According to HSE06, a vacancy on the Zn site in O0.5714In0.1429Ga0.1429Zn0.1429 glass (site average) (remark: this method failed its lab check; a learned potential made the glass) has an effective correlation energy U_eff at q = -1 of -0.54 eV.
According to HSE06, Ni incorporated on the Si site in Hf₁₈.₁₈N₁₈.₁₈O₄₅.₄₅Si₁₈.₁₈ glass (average over sites) (remark: this method failed its lab check in oxides; a learned potential made the glass) has an effective correlation energy U_eff at q = -2 of 2.06 eV.
At the HSE06 level, the H interstitial in O₆₆.₆₇Te₃₃.₃₃ glass (average over sites) (remark: this method failed its lab check; a learned potential made the glass) shows an effective correlation energy U_eff at q = 0 of -1.09 eV.
At the HSE06 level, holes trapped by the film itself in Ge₃₃.₃₃O₆₆.₆₇ glass (average over sites) (remark: this method failed its lab check; a learned potential made the glass) shows an effective correlation energy U_eff at q = +1 of -0.40 eV.
At the HSE06 level, a vacant O site in Ga₄₀O₆₀ glass (average over sites) (remark: this method failed its lab check; a learned potential made the glass) shows an effective correlation energy U_eff at q = +1 of -1.15 eV, an effective correlation energy U_eff at q = 0 of 2.31 eV and an effective correlation energy U_eff at q = -1 of -0.79 eV.
According to HSE06, the B interstitial in Al₂₀La₂₀O₆₀ glass (average over sites) (remark: this method failed its lab check; a learned potential made the glass) has an effective correlation energy U_eff at q = +2 of -0.74 eV.
According to HSE06, electrons trapped by the film itself in O₆₆.₆₇Ti₃₃.₃₃ glass (average over sites) (remark: this method failed its lab check; a learned potential made the glass) has an effective correlation energy U_eff at q = -1 of 0.70 eV.
At the HSE06 level, the Al interstitial in O₆₆.₆₇Zr₃₃.₃₃ glass (average over sites) (remark: this method failed its lab check; a learned potential made the glass; only 3 of 6 sites gave a value) shows an effective correlation energy U_eff at q = +2 of -0.56 eV.
At the HSE06 level, In incorporated on the Hf site in Hf₁₈.₁₈La₁₈.₁₈O₆₃.₆₄ glass (average over sites) (remark: this method failed its lab check; a learned potential made the glass) shows an effective correlation energy U_eff at q = -2 of -1.31 eV.
At the HSE06 level, the Ag interstitial in O₇₅W₂₅ glass (average over sites) (remark: this method failed its lab check; a learned potential made the glass; only 1 of 6 sites gave a value) shows an effective correlation energy U_eff at q = +2 of 0.37 eV.
At the HSE06 level, C incorporated on the Al site in Al₁₈.₁₈O₆₃.₆₄Zr₁₈.₁₈ glass (average over sites) (remark: this method failed its lab check; a learned potential made the glass) shows an effective correlation energy U_eff at q = 0 of -1.41 eV.
At the HSE06 level, the Cu interstitial in Si₀.₄₂₈₆N₀.₅₇₁₄ glass (average over sites) (remark: this method failed its lab check in oxides; a learned potential made the glass; only 1 of 6 sites gave a value) shows an effective correlation energy U_eff at q = +1 of 2.55 eV.
According to HSE06, N incorporated on the O site in O₆₆.₆₇Si₁₆.₆₇Zr₁₆.₆₇ glass (average over sites) (remark: this method failed its lab check; a learned potential made the glass) has an effective correlation energy U_eff at q = 0 of 0.20 eV.
At the HSE06 level, the Ti interstitial in Al₅₀N₅₀ glass (average over sites) (remark: this method failed its lab check in oxides; a learned potential made the glass) shows an effective correlation energy U_eff at q = +2 of 0.77 eV and an effective correlation energy U_eff at q = +1 of 0.53 eV.
At the HSE06 level, Mo incorporated on the La site in La₄₀O₆₀ glass (average over sites) (remark: this method failed its lab check; a learned potential made the glass) shows an effective correlation energy U_eff at q = +2 of 0.53 eV, an effective correlation energy U_eff at q = +1 of 0.48 eV and an effective correlation energy U_eff at q = 0 of 0.50 eV.
According to HSE06, electrons trapped by the film itself in amorphous Ta2O5 (mean over sites) (remark: this method failed its lab check; a learned potential made the glass) has an effective correlation energy U_eff at q = -1 of 0.11 eV.